Computed values

1. gaseous MgCl(SMe)⁺, doublet, cation of: chloro(methanethiolato)magnesium: ωB97X-D3(BJ) E_ZPE 1.073 eV, lowest harmonic vibrational wavenumber 29 cm^-1, maximum harmonic wavenumber ν̃_max 3193 cm^-1
2. hydroxylated monoclinic HfO2(-111), with 2.3 terminal OH and 2.3 bridging OH per nm², reaction aniline → NHPh* + H* (by N-H scission), 1.31 nm² cell: HSE06-D3(BJ)//r2SCAN+rVV10 (remark: not checked against measurements; the reference surface relaxed to a lower form; the surface rearranged as it relaxed) reaction energy from the separated reactants to the adsorbed products, with the surface annealed -1.12 eV
3. anatase TiO2 co-doped with 1 Be and 1 W on Ti sites per 8 formula units, minimum-energy configuration among those examined, symmetry P1, at zero applied stress, ideal anatase axes ordered a ≤ b: LDA (remark: not checked against measurements; the cell is polar, so this may be a frozen ferroelectric's response; includes local shifts around the defects) ionic dipole moment per unit volume from formal charges 11.9 μC cm⁻²
4. [1-210](10-11) symmetric tilt GB (tilt axis, then GB plane) in hcp Hf: r²SCAN d_min(Hf-Hf) 2.97 Å
5. amorphous In-Ga-Zn oxide (In:Ga:Zn = 1:2:1), H atom (neighbours Zn at 1.59 Å (which has 3 O), Ga at 1.79 Å (4 O); nearest O at 2.53 and 2.55 Å) at interstitial H (charge -1; as H on metal; nearest metals Zn at 1.6 Å, Ga at 1.8 Å, In at 3.1 Å, Ga at 3.2 Å and Ga at 3.2 Å): r²SCAN (remark: such values missed their lab check, which had only other elements; a learned potential made the glass; usually not the lowest form at this charge) C_Q (e²qQ/h) of ²H 0.070 MHz, asymmetry ηQ of the quadrupole coupling tensor 0.39
6. HfCl4 adsorbed on the bare W2N(001) surface (tetragonal, β-Mo2N structure), non-dissociative adsorption, θ = 0.68 nm⁻²: vdW-DF2 (remark: the same calculation in r2SCAN+rVV10 missed its lab check; the clean slab has a lower form in this method; the surface is metastable, as it has a lower form) Ead (negative values indicate attraction to the surface) -2.94 eV
7. BO on Si-terminated TaSi2(10-12): rev-vdW-DF2 adsorbate net charge from Bader charge analysis -1.23 e, change in work function due to adsorption of one adsorbate per 1.53 nm² -0.08 eV, highest-frequency harmonic mode of the adsorbate 1140 cm^-1
8. amorphous InGaZnO4 of low density (5.53 g/cm³), O atom (bonded to 1 Ga and 3 Zn; 2.66 Å from the defect) at an O vacancy (charge +2; the missing O was bonded to 2 Ga and 3 Zn; nearest metals Zn at 2.1 Å, Ga at 2.2 Å, Zn at 2.4 Å, Zn at 2.4 Å and Ga at 2.8 Å): r²SCAN (remark: not checked against measurements; a learned potential made the glass; includes a lasting rearrangement of the glass; without the cell's charged background, about 0.2 eV higher per unit of positive charge; with the core hole its sign may differ) ΔEB(O 1s, initial state) with respect to the pristine-film O average 0.67 eV, defect-induced initial-state shift in the O 1s binding energy of the same atom -0.13 eV